DFT results

GaP/GaAsP (P content 18.75%) interface on a (001) GaP substrate / HSE06 with spin–orbit coupling / ΔEc (GaAs0.8125P0.1875 relative to GaP): -0.00788 eV / ΔEv (GaP relative to GaAs0.8125P0.1875): -0.613 eV / calculated band gap Eg of GaP: 2.22 eV / calculated band gap Eg of GaAs0.8125P0.1875: 1.60 eV
SiGe (Ge content 18.75%)/Si0.5Ge0.40625Sn0.09375 interface on a (001) Ge substrate / HSE06 with spin–orbit coupling / ΔEc (Si0.5Ge0.40625Sn0.09375 relative to Si0.8125Ge0.1875): 0.421 eV / ΔEv (Si0.8125Ge0.1875 relative to Si0.5Ge0.40625Sn0.09375): -0.167 eV / calculated band gap Eg of Si0.8125Ge0.1875: 0.513 eV / calculated band gap Eg of Si0.5Ge0.40625Sn0.09375: 0.768 eV
In0.375Al0.4375Ga0.1875As/GaAsSb (Sb content 37.5%) interface on a (001) InP substrate / HSE06 with spin–orbit coupling / ΔEc (GaAs0.625Sb0.375 relative to In0.375Al0.4375Ga0.1875As): -0.0750 eV / ΔEv (In0.375Al0.4375Ga0.1875As relative to GaAs0.625Sb0.375): -0.564 eV / calculated band gap Eg of In0.375Al0.4375Ga0.1875As: 1.28 eV / calculated band gap Eg of GaAs0.625Sb0.375: 0.637 eV
Hg0.6875Mg0.3125S/Hg0.5625Zn0.25Mg0.1875S on MgS0.3125Se0.6875(001) / HSE06 with spin–orbit coupling / ΔEc (Hg0.5625Zn0.25Mg0.1875S relative to Hg0.6875Mg0.3125S): 0.149 eV / ΔEv (Hg0.6875Mg0.3125S relative to Hg0.5625Zn0.25Mg0.1875S): -0.000802 eV / calculated band gap Eg of Hg0.6875Mg0.3125S: 1.33 eV / calculated band gap Eg of Hg0.5625Zn0.25Mg0.1875S: 1.48 eV
HgZnTe (Hg content 25%)/CdSe interface on a (001) GaSb substrate / HSE06 with spin–orbit coupling / ΔEc (CdSe relative to Hg0.25Zn0.75Te): -0.826 eV / ΔEv (Hg0.25Zn0.75Te relative to CdSe): 0.935 eV / calculated band gap Eg of Hg0.25Zn0.75Te: 1.28 eV / calculated band gap Eg of CdSe: 1.39 eV
ZnTe/CdS0.375Se0.375Te0.25 interface on a (110) GaSb substrate / HSE06 with spin–orbit coupling / ΔEc (CdS0.375Se0.375Te0.25 relative to ZnTe): -1.22 eV / ΔEv (ZnTe relative to CdS0.375Se0.375Te0.25): 0.575 eV / calculated band gap Eg of ZnTe: 1.95 eV / calculated band gap Eg of CdS0.375Se0.375Te0.25: 1.31 eV
InP/AlSb interface on a (001) InAs0.6875P0.3125 substrate / HSE06 with spin–orbit coupling / ΔEc (AlSb relative to InP): 0.811 eV / ΔEv (InP relative to AlSb): -0.622 eV / calculated band gap Eg of InP: 1.13 eV / calculated band gap Eg of AlSb: 1.32 eV
AlSb/In0.1875Al0.25Ga0.5625Sb interface on a (110) GaSb substrate / HSE06 with spin–orbit coupling / ΔEc (In0.1875Al0.25Ga0.5625Sb relative to AlSb): -0.223 eV / ΔEv (AlSb relative to In0.1875Al0.25Ga0.5625Sb): -0.400 eV / calculated band gap Eg of AlSb: 1.43 eV / calculated band gap Eg of In0.1875Al0.25Ga0.5625Sb: 0.810 eV
In0.1875Al0.8125P/AlP on AlP(001) / HSE06 with spin–orbit coupling / ΔEc (AlP relative to In0.1875Al0.8125P): -0.0695 eV / ΔEv (In0.1875Al0.8125P relative to AlP): 0.199 eV / calculated band gap Eg of In0.1875Al0.8125P: 2.12 eV / calculated band gap Eg of AlP: 2.25 eV
KNbO3/SrSnO3 interface on a (001) SrSnO3 substrate / a dielectric-dependent hybrid with spin–orbit coupling (remark: this method failed a lab check: barrier for electrons) / ΔEc (SrSnO3 relative to KNbO3): 0.751 eV
SiGe (Ge content 71.875%)/SiGe (Ge content 56.25%) interface on a (110) Si0.75Ge0.25 substrate / HSE06 with spin–orbit coupling / ΔEc (Si0.4375Ge0.5625 relative to Si0.28125Ge0.71875): -0.0396 eV / ΔEv (Si0.28125Ge0.71875 relative to Si0.4375Ge0.5625): 0.170 eV / calculated band gap Eg of Si0.28125Ge0.71875: 0.685 eV / calculated band gap Eg of Si0.4375Ge0.5625: 0.815 eV
AlGaN (Al content 25%)/AlN interface on a (0001) GaN substrate / HSE06 with spin–orbit coupling / ΔEc (AlN relative to Al0.25Ga0.75N): 1.10 eV / calculated band gap Eg of Al0.25Ga0.75N: 3.68 eV / calculated band gap Eg of AlN: 5.08 eV
Zn0.5Cd0.5Se0.8125Te0.1875/MgSeTe (Te content 6.25%) interface on a (001) InP substrate / HSE06 with spin–orbit coupling / ΔEc (MgSe0.9375Te0.0625 relative to Zn0.5Cd0.5Se0.8125Te0.1875): 0.820 eV / ΔEv (Zn0.5Cd0.5Se0.8125Te0.1875 relative to MgSe0.9375Te0.0625): 0.823 eV / calculated band gap Eg of Zn0.5Cd0.5Se0.8125Te0.1875: 1.54 eV / calculated band gap Eg of MgSe0.9375Te0.0625: 3.18 eV
ZnCdSe (Zn content 31.25%)/Cd0.75Mg0.25S0.875Se0.125 interface on a (001) InP substrate / HSE06 with spin–orbit coupling / ΔEc (Cd0.75Mg0.25S0.875Se0.125 relative to Zn0.3125Cd0.6875Se): 0.198 eV / ΔEv (Zn0.3125Cd0.6875Se relative to Cd0.75Mg0.25S0.875Se0.125): 0.656 eV / calculated band gap Eg of Zn0.3125Cd0.6875Se: 1.56 eV / calculated band gap Eg of Cd0.75Mg0.25S0.875Se0.125: 2.41 eV
GaSb/Al0.875Ga0.125As0.125Sb0.875 interface on a (001) GaSb substrate / HSE06 with spin–orbit coupling / ΔEc (Al0.875Ga0.125As0.125Sb0.875 relative to GaSb): 0.409 eV / ΔEv (GaSb relative to Al0.875Ga0.125As0.125Sb0.875): 0.456 eV / calculated band gap Eg of GaSb: 0.589 eV / calculated band gap Eg of Al0.875Ga0.125As0.125Sb0.875: 1.45 eV
AlGaN (Al content 62.5%)/In0.0625Al0.6875Ga0.25N interface on a (10−10) GaN substrate / HSE06 with spin–orbit coupling / ΔEc (In0.0625Al0.6875Ga0.25N relative to Al0.625Ga0.375N): -0.124 eV / calculated band gap Eg of Al0.625Ga0.375N: 4.29 eV / calculated band gap Eg of In0.0625Al0.6875Ga0.25N: 4.09 eV
β-In0.5Ga1.5O3/β-Al0.25In0.25Ga1.5O3 on β-Al0.25In0.25Ga1.5O3(−201) / a dielectric-dependent hybrid with spin–orbit coupling / ΔEc (β-Al0.25In0.25Ga1.5O3 relative to β-In0.5Ga1.5O3): 0.240 eV / calculated band gap Eg of β-In0.5Ga1.5O3: 4.55 eV / calculated band gap Eg of β-Al0.25In0.25Ga1.5O3: 4.95 eV
GeSn (Sn content 12.5%)/Si0.34375Ge0.5625Sn0.09375 interface on a (001) Si0.28125Ge0.71875 substrate / HSE06 with spin–orbit coupling / ΔEc (Si0.34375Ge0.5625Sn0.09375 relative to Ge0.875Sn0.125): 0.00729 eV / calculated band gap Eg of Si0.34375Ge0.5625Sn0.09375: 0.738 eV
ZnS0.6875Se0.0625Te0.25/Zn0.5Mg0.5S0.5Se0.5 interface on a (001) Zn0.875Cd0.125S substrate / HSE06 with spin–orbit coupling / ΔEc (Zn0.5Mg0.5S0.5Se0.5 relative to ZnS0.6875Se0.0625Te0.25): 0.0365 eV / ΔEv (ZnS0.6875Se0.0625Te0.25 relative to Zn0.5Mg0.5S0.5Se0.5): 0.948 eV / calculated band gap Eg of ZnS0.6875Se0.0625Te0.25: 2.19 eV / calculated band gap Eg of Zn0.5Mg0.5S0.5Se0.5: 3.17 eV
K0.5Na0.5Ta0.5Nb0.5O3/Ba0.5Sr0.5TiO3 interface on a (001) SrTiO3 substrate / a dielectric-dependent hybrid with spin–orbit coupling (remark: this method failed a lab check: barrier for electrons) / ΔEc (Ba0.5Sr0.5TiO3 relative to K0.5Na0.5Ta0.5Nb0.5O3): 0.166 eV
ZnCdSe (Zn content 50%)/Hg0.375Zn0.1875Cd0.3125Mg0.125Se interface on a (001) InP substrate / HSE06 with spin–orbit coupling / ΔEc (Hg0.375Zn0.1875Cd0.3125Mg0.125Se relative to Zn0.5Cd0.5Se): -0.537 eV / ΔEv (Zn0.5Cd0.5Se relative to Hg0.375Zn0.1875Cd0.3125Mg0.125Se): -0.231 eV / calculated band gap Eg of Zn0.5Cd0.5Se: 1.75 eV / calculated band gap Eg of Hg0.375Zn0.1875Cd0.3125Mg0.125Se: 0.983 eV
InGaP (In content 75%)/InGaAs (In content 25%) interface on a (001) In0.75Ga0.25P substrate / HSE06 with spin–orbit coupling / ΔEc (In0.25Ga0.75As relative to In0.75Ga0.25P): -0.240 eV / ΔEv (In0.75Ga0.25P relative to In0.25Ga0.75As): -0.469 eV / calculated band gap Eg of In0.75Ga0.25P: 1.57 eV / calculated band gap Eg of In0.25Ga0.75As: 0.859 eV
AlAsSb (Sb content 62.5%)/AlGaAs (Al content 37.5%) interface on a (001) GaP0.375Sb0.625 substrate / HSE06 with spin–orbit coupling / ΔEc (Al0.375Ga0.625As relative to AlAs0.375Sb0.625): -0.284 eV / ΔEv (AlAs0.375Sb0.625 relative to Al0.375Ga0.625As): 0.200 eV / calculated band gap Eg of AlAs0.375Sb0.625: 1.36 eV / calculated band gap Eg of Al0.375Ga0.625As: 1.28 eV
In0.75Ga0.25As0.875Sb0.125/GaSb interface on a (001) AlP0.0625Sb0.9375 substrate / HSE06 with spin–orbit coupling / ΔEc (GaSb relative to In0.75Ga0.25As0.875Sb0.125): 0.845 eV / ΔEv (In0.75Ga0.25As0.875Sb0.125 relative to GaSb): -0.382 eV / calculated band gap Eg of In0.75Ga0.25As0.875Sb0.125: 0.104 eV / calculated band gap Eg of GaSb: 0.568 eV
In0.1875Al0.6875Ga0.125P/AlP interface on a (110) GaP substrate / HSE06 with spin–orbit coupling / ΔEc (AlP relative to In0.1875Al0.6875Ga0.125P): -0.0492 eV / ΔEv (In0.1875Al0.6875Ga0.125P relative to AlP): 0.314 eV / calculated band gap Eg of In0.1875Al0.6875Ga0.125P: 1.93 eV / calculated band gap Eg of AlP: 2.19 eV
Ge/SiGe (Ge content 90.625%) interface on a (001) Ge substrate / HSE06 with spin–orbit coupling / ΔEc (Si0.09375Ge0.90625 relative to Ge): 0.000381 eV / ΔEv (Ge relative to Si0.09375Ge0.90625): 0.0604 eV / calculated band gap Eg of Ge: 0.716 eV / calculated band gap Eg of Si0.09375Ge0.90625: 0.776 eV
β-(Al0.625Ga0.375)2O3/β-Al0.25In0.25Ga1.5O3 interface on a (010) β-Ga2O3 substrate / a dielectric-dependent hybrid with spin–orbit coupling / ΔEc (β-Al0.25In0.25Ga1.5O3 relative to β-(Al0.625Ga0.375)2O3): -1.30 eV / calculated band gap Eg of β-(Al0.625Ga0.375)2O3: 6.37 eV / calculated band gap Eg of β-Al0.25In0.25Ga1.5O3: 5.02 eV
Si0.59375Ge0.375Sn0.03125/Si interface on a (001) Si substrate / HSE06 with spin–orbit coupling / ΔEc (Si relative to Si0.59375Ge0.375Sn0.03125): -0.121 eV / ΔEv (Si0.59375Ge0.375Sn0.03125 relative to Si): 0.516 eV / calculated band gap Eg of Si0.59375Ge0.375Sn0.03125: 0.727 eV / calculated band gap Eg of Si: 1.12 eV
GaSb/AlAsSb (Sb content 50%) interface on a (001) GaSb substrate / HSE06 with spin–orbit coupling / ΔEc (AlAs0.5Sb0.5 relative to GaSb): 0.116 eV / ΔEv (GaSb relative to AlAs0.5Sb0.5): 0.614 eV / calculated band gap Eg of GaSb: 0.589 eV / calculated band gap Eg of AlAs0.5Sb0.5: 1.32 eV
ZnCdTe (Zn content 18.75%)/Zn0.5Cd0.3125Mg0.1875Te interface on a (001) Zn0.125Cd0.875Te substrate / HSE06 with spin–orbit coupling / ΔEc (Zn0.5Cd0.3125Mg0.1875Te relative to Zn0.1875Cd0.8125Te): 0.307 eV / ΔEv (Zn0.1875Cd0.8125Te relative to Zn0.5Cd0.3125Mg0.1875Te): 0.0363 eV / calculated band gap Eg of Zn0.1875Cd0.8125Te: 1.33 eV / calculated band gap Eg of Zn0.5Cd0.3125Mg0.1875Te: 1.67 eV
GaSb/In0.3125Ga0.6875As0.625Sb0.375 on In0.3125Ga0.6875As0.625Sb0.375(001) / HSE06 with spin–orbit coupling / ΔEc (In0.3125Ga0.6875As0.625Sb0.375 relative to GaSb): -0.662 eV / ΔEv (GaSb relative to In0.3125Ga0.6875As0.625Sb0.375): 0.407 eV / calculated band gap Eg of GaSb: 0.700 eV / calculated band gap Eg of In0.3125Ga0.6875As0.625Sb0.375: 0.445 eV
InGaAs (In content 31.25%)/InGaAs (In content 43.75%) interface on a (001) In0.375Ga0.625As substrate / HSE06 with spin–orbit coupling / ΔEc (In0.4375Ga0.5625As relative to In0.3125Ga0.6875As): -0.0188 eV / ΔEv (In0.3125Ga0.6875As relative to In0.4375Ga0.5625As): 0.00554 eV / calculated band gap Eg of In0.3125Ga0.6875As: 0.736 eV / calculated band gap Eg of In0.4375Ga0.5625As: 0.723 eV